| Crystal | Symmetry | Theory | Remark | Enthalpy of formation [eV/atom] |
|---|---|---|---|---|
| Al3NP2 | P63mc | PBEsol | - | -0.59 |
| BaCaLaNbO6 | I-4 | WC | doubtful: it includes the strain energy of another functional's geometry | -3.03 |